Crystal; Symmetry; System; Theory; Remark; Result
4H-SiC; P63mc, no. 186; boron interstitial, 4H polytype, charge +1, C3v symmetry, local vibrational mode: the 2nd highest of 2, mostly of atoms other than the defect's B, in a phonon gap; PBEsol at r2SCAN's lattice; its lab check passed, but had no case like this; harmonic wavenumber ν̃ 649 cm^-1
the gas-phase reaction BF3 + H2S → BF2(SH) + HF; -; -; transition-state theory on ωB97M-V//PBE0-D3(BJ); "not checked against measurements; the barrier from the reactants' complex may be much higher"; "log10 of the rate per molecule in s⁻¹ at a co-reactant partial pressure of 100 Pa and 200 °C -10.6; log10 of the rate per molecule in s⁻¹ at a co-reactant partial pressure of 100 Pa and 300 °C -8.2; log10 of the rate per molecule in s⁻¹ at a co-reactant partial pressure of 100 Pa and 400 °C -6.5"
C15 HfNi2; Fd-3m; r2SCAN structure; PBEsol + Boltzmann transport with a constant mean free path; "the same calculation in r2SCAN missed its lab check; the mean Hall coefficient's sign depends on the scattering that is assumed"; ordinary low-field Hall coefficient RH at 295 K (negative for electrons) 0.936 ×10⁻¹⁰ m³/C
reaction ScCp3* → Sc(cyclo[CCHCHCHCH])Cp2* + H* on Al/Sc-terminated Al3Sc(111); -; -; rev-vdW-DF2; "this method missed its lab check; a lower path, on which other bonds change too, may exist"; "energy barrier for the surface reaction from the adsorbed initial state 1.03 eV; ETS relative to the gas-phase reactant -0.44 eV"
5-layer stack of InSe in AbbA BccB AbbA BccB AbbA stacking; -; sites lettered from the bottom, anions in capitals; rev-vdW-DF2; not checked against measurements; "lattice constant set equal to that of the freestanding monolayer 4.035 Å; Eb per interface 15.87 meV/Å²; ΔV (top vacuum − bottom vacuum) 0.0 mV; vertical 2D polarization (up is positive) 0.000 pC/m"
gaseous SnH3Cl; -; name: chlorotrihydridotin; ωB97M-V//ωB97X-D3(BJ); -; "Sn 5p character of the added electron's orbital in the geometry-optimised anion 46 %; Cl 3p character of the added electron's orbital in the geometry-optimised anion 18 %; Sn 5s character of the added electron's orbital in the geometry-optimised anion 18 %; H 1s character of the added electron's orbital in the geometry-optimised anion 14 %; r_rms of the extra electron's orbital in the relaxed anion 2.2 Å"
N on O's site in amorphous In-Ga-Zn oxide (In:Ga:Zn = 2:1:2); -; at an O site originally bonded to Zn at 1.98 Å, In at 2.08 Å, In at 2.09 Å, Fermi level at the conduction band minimum, against ½N2 and ½O2; DD-PBE0; "a learned potential made the glass; not checked against measurements, and a related check on crystals missed; a single hole may be bound too weakly; one site in one model"; formation energy of the defect in the 0 charge state 4.50 eV
electron-induced heterolytic cleavage CFBrI2 → CBrI2⁺ + F⁻ in the gas phase; -; -; PBE0-D3(BJ)//ωB97X-D3(BJ); not checked against measurements; minimum energy thermochemically required for the reaction at 0 K 8.51 eV
surface reaction AlH3Br(ads) + WBr4(ads) → WHBr4(ads) + AlH2Br(ads) on W(110); -; -; rev-vdW-DF2; "this method missed its lab check; the path may rise further; only an estimate, as no saddle converged; a reactant or product has no intact minimum"; ETS − EIS, with the reactants adsorbed separately as the initial state 0.65 eV
gas-phase dissociation SiH2F(NsBu2)⁺ → SiH2(NsBu2) + F⁺; -; -; ωB97M-V//ωB97X-D3(BJ); not checked against measurements; 0 K dissociation energy 16.16 eV
bixbyite In2O3; Ia-3, no. 206; nitrogen at the oxygen position, charge +3, 2 unpaired electrons, N relaxed off the site; DFT-HSE06; rough, as an atom is too loosely held to be harmonic; "N self-force constant along the softest principal axis 2.4 eV/Å²; on-site IFC of N (intermediate axis) 5.5 eV/Å²; largest eigenvalue of the on-site force-constant matrix of N 60.6 eV/Å²"
polar orthorhombic (Pca21) Hf0.5Zr0.5O2 with Ce on 6.25% of the cation sites; -; (111) film at 0% biaxial strain, one quasi-random Hf15Zr15Ce2O64 cell, single domain, axis 1 the long one and 3 along the polarization as counted from fluorite; DFT-PBEsol; not checked against measurements; "elastic constant C44 83 GPa; elastic constant C55 82 GPa; elastic constant C66 119 GPa"
O₂Si≡Si• centre near the SiO2/Si(110) interface; -; 1.4 Å into the amorphous SiO2 from interface 1, total charge 0, reaction: Si-H + H2O → Si-OH + H2; HSE06 + transition-state theory with a kT/h prefactor; "one path at one site in one model; the products have a lower arrangement; not checked against measurements"; "log10 of the backward rate constant in s⁻¹, including ZPE correction, at 125 °C -9.3; log10 of the backward rate constant in s⁻¹, including ZPE correction, at 400 °C 0.0"
reaction MoO2(acac)2(g) + CH3CH2OH(g) → Mo(s) + 5 CH2CHOH(g) + 2 CO(g); -; acac: acetylacetonate; rev-vdW-DF2; this method missed its lab check, putting depositions too far uphill; "electronic energy of reaction 8.32 eV; ΔrG at 200 °C, pi = 1 bar for every gas 4.02 eV; ΔrG at 300 °C, pi = 1 bar for every gas 3.20 eV; ΔrG at 400 °C, pi = 1 bar for every gas 2.39 eV"
baddeleyite (ZrO2); -; carbon at the zirconium position, neutral, C relaxed off the site, like an interstitial beside a vacancy, averaged over directions; r2SCAN + T-matrix and Boltzmann transport; "this method missed its lab check; the host's anharmonic force constants fit less well than usual"; "defect concentration at which κ_latt(300 K) is 10% below its defect-free value 2.9e+19 cm⁻³; defect concentration at which κ_latt(300 K) is 50% below its defect-free value 4.3e+20 cm⁻³"
α-cristobalite SiO2(101) surface with 4.9 F atoms per nm²; -; recoil ejection of O from the surface, kick 50° from the outward normal at a random open azimuth to the O atom, which has 2 O-Si bonds to the surface and lies 1.42 Å below the highest atom, 1.63 nm² cell at 0 K, one trajectory after a recoil of 14.05 eV; r2SCAN molecular dynamics; -; "increase in potential energy at t = 6.75 fs 4.64 eV; increase in potential energy at t = 14.6 fs 8.01 eV; increase in potential energy at t = 27.37 fs 9.68 eV; increase in potential energy at t = 48.18 fs 11.41 eV; increase in potential energy at t = 79.83 fs 12.36 eV; increase in potential energy at t = 109.83 fs 12.56 eV"
a-Al2O3 with 7.2 F atoms/nm²; -; etch step *AlF2 + HF(g) → *AlF2-F + H (on 1 O) (HF splitting its H-F bond), at a site with one Al that starts bonded to F at 1.65, F at 1.72, O at 1.79 and O at 1.82 Å, 1.11 nm² cell; HSE06-D3(BJ)//r2SCAN+rVV10; "one patch of a glass that a learned potential made; one site of one small amorphous model; the product has a lower form; the surface is metastable, as it has a lower form"; theoretical bandgap of the thin slab with surface states in the adsorbed-product configuration 5.58 eV
C–Cs pair (neutral atoms, isolated); -; lowest electronic state found, relative to the separate atoms; scalar-relativistic PBE0; not checked against measurements; "interaction potential at an internuclear distance of 1.6 Å 3.789 eV; interaction potential at an internuclear distance of 1.8 Å 0.899 eV; interaction potential at an internuclear distance of 2 Å -0.474 eV; interaction potential at an internuclear distance of 2.2 Å -1.613 eV"
diffusion of the Al vacancy along the Σ5 (310)[001] symmetric tilt grain boundary in CsCl-type RuAl; -; -; DFT-PBEsol; not checked against measurements; "migration barrier along [001] 0.26 eV; migration barrier along [1-30] 2.40 eV"
Co_2 cluster on monolayer MoSe2; -; lowest form found, unreacted with the surface; HSE06+D3(BJ)//r2SCAN+rVV10; "the same calculation in r2SCAN+rVV10 missed its lab check; rests on an intact structure that is metastable against reacting with the surface"; "Eb/n relative to isolated adatoms (positive = attractive) 0.26 eV; reaction energy for cluster(N) → cluster(N−1) + isolated adatom, all adsorbed 0.51 eV; Eb = (E_slab + n E_atom − E_cluster/slab)/n 1.47 eV"
gas-phase dissociative electron attachment e⁻ + Si2H5(NiPr2) → SiH3SiH2NCH(CH3)2 + iPr⁻; -; parent molecule: (diisopropylamino)disilane; ωB97M-V//ωB97X-D3(BJ); not checked against measurements; minimum energy thermochemically required for the reaction at 0 K 3.71 eV
the reaction N(CH3)2* → CH3NCH2* + H* on Si-terminated tetragonal MoSi2(112) precovered with 1.6 N(CH3)2 per nm²; -; 1.24 nm² cell; harmonic transition-state theory on r2SCAN+rVV10//rev-vdW-DF2; the same calculation in rev-vdW-DF2 missed its lab check on clean surfaces' barriers; "log10 of the forward rate coefficient in s⁻¹ at 200 °C 0.8; log10 of the forward rate coefficient in s⁻¹ at 300 °C 2.9; log10 of the forward rate coefficient in s⁻¹ at 400 °C 4.3; log10(k_rev/s⁻¹) at 300 °C, per site at unit coverages 5.7"
gas-phase protolysis Rh(MeCp)(chd) + HCl → Rh(chd)Cl + MeCpH; -; MeCpH: 1-methylcyclopentadiene, chd: 1,3-cyclohexadiene; ωB97X-D3(BJ); -; "entropy of the singlet transition state relative to the separated reactants at 298 K and 1 bar -148.9 J/(mol K); ZPE contribution to ΔH‡ relative to the separated reactants on the singlet surface 4.4 kJ mol⁻¹"
In-Ga-Zn oxide (amorphous, 3:2:1 metal atomic ratio); -; "Ga atom (bonded to 5 O; 3.93 Å from the defect) at an O vacancy (charge +2; the missing O was bonded to 4 In; nearest metals In at 2.4 Å, In at 2.6 Å, In at 2.6 Å, In at 2.7 Å and Ga at 3.8 Å)"; DFT-r2SCAN; "not checked against measurements; a learned potential made the glass; without the cell's charged background, about 0.2 eV higher per unit of positive charge; with the core hole its sign may differ"; "initial-state Ga 1s binding energy relative to the average for gallium in the defect-free film -0.11 eV; Ga 1s binding energy shift without final-state effects, relative to the same atom in the absence of the defect -0.02 eV"
bare Rh(111); -; "reaction Cl* + H* → HCl (ligand's removal by adsorbed hydrogen; following HCl → Cl* + H*), 0.99 nm² cell"; transition-state theory on rev-vdW-DF2//r2SCAN+rVV10; "not checked against measurements; its electronic state is in doubt; r2SCAN+rVV10's magnetism here may be an artefact; the products lie above the transition state"; "log₁₀ of the first-order rate constant for barrier crossing at 100 °C, in s⁻¹ -6.0; log₁₀ of the first-order rate constant for barrier crossing at 200 °C, in s⁻¹ -1.6; log₁₀ of the first-order rate constant for barrier crossing at 300 °C, in s⁻¹ 1.3; log₁₀ of the first-order rate constant for barrier crossing at 400 °C, in s⁻¹ 3.3"
heavily Si-doped ZnO (P6₃mc) at a doping level of 8.8×10²⁰ cm⁻³ (2.08% of Zn replaced); -; periodic array of neutral dopants, at the undoped r2SCAN lattice, no spin-orbit coupling; LAK on r2SCAN geometries; not checked against measurements; "doping-induced valence band edge shift (aligned at the host cores) -0.022 eV; VBM spectral weight 85 %; Si-projected weight of the valence-band edge 0.0 %; conduction-band shift ΔEc relative to the undoped crystal, aligned at the host cores -0.079 eV; band-unfolding weight of the CBM state 98 %; percentage contribution of silicon to the conduction band minimum (CBM) 0.7 %"
CH3CNHC/Ru(10-15); -; -; rev-vdW-DF2; -; "d_min(C–Ru), adsorbate C to surface Ru 1.99 Å; maximum C-N bond length within the adsorbate 1.39 Å; N–H bond length in the adsorbate 1.03 Å; C–C bond length in the adsorbate 1.50 Å; maximum C-H bond length within the adsorbate 1.11 Å"
amorphous InGaZnO4 cooled from the melt at 270 K/ps; -; O atom (bonded to 2 Ga and 1 Zn at 1.84 to 2.08 Å), defect-free, quenched sample 6; r2SCAN with semicore states; "such values missed their lab check; a learned potential made the glass; the sign means little, as η is near 1"; electric quadrupole coupling constant C_Q of the O-17 nucleus -3.96 MHz
amorphous In-Zn-O with In:Zn = 1:1; -; 36 Zn atoms, defect-free, quenched sample 3; LAK on r2SCAN geometries; "such values missed their lab check; a learned potential made the glass"; "average magnitude of the ⁶⁷Zn quadrupole coupling constant C_Q over all Zn atoms 19.3 MHz; mean absolute ⁶⁷Zn quadrupolar coupling constant C_Q over the 26 sites coordinated by 4 O atoms 20.6 MHz; mean absolute ⁶⁷Zn quadrupolar coupling constant C_Q over the 10 sites coordinated by 5 O atoms 15.8 MHz"
model native oxide of Mo: a-MoO3, 4.1 OH nm⁻²; -; "reaction [C4H9O3P]H* + HfCl4 → [C4H9O3P]HfCl3* + HCl at a full inhibitor layer of butylphosphonic acid (bound by BuPO3H2 + OH* → PC4H10O3* + H2O; 3.4 per nm²), 1.46 nm² cell, gas at 10 Pa"; transition-state theory on HSE06-D3(BJ)//r2SCAN+rVV10; "not checked against measurements; a structure isn't fully relaxed; from a constrained structure, not a true saddle; one patch of a glass that a learned potential made; with estimated vibrations"; "Arrhenius activation energy for reaction from the adsorbed state (250 °C) 0.36 eV; log10 of the surface reaction rate constant relative to the adsorbed state, k in s⁻¹, T = 250 °C 9.7"
B31 NiSi; -; gallium at the silicon position; DFT-r2SCAN; not checked against measurements; "P_min, lowest principal value of the elastic dipole tensor Pij (P > 0 for expansion) 1.8 eV; median of the three elastic dipole tensor eigenvalues (positive when the crystal tends to expand) 2.2 eV; largest principal value of the elastic dipole tensor (positive for lattice expansion) 3.4 eV"
Al–Ni pair (neutral atoms, isolated); -; lowest electronic state found, relative to the separate atoms; scalar-relativistic ωB97M-V; not checked against measurements; "interaction potential at an internuclear distance of 0.5 Å 719.5 eV; interaction potential at an internuclear distance of 0.6 Å 413.6 eV; interaction potential at an internuclear distance of 0.7 Å 249.2 eV; interaction potential at an internuclear distance of 0.8 Å 148.1 eV; interaction potential at an internuclear distance of 0.9 Å 87.54 eV; interaction potential at an internuclear distance of 1 Å 52.20 eV"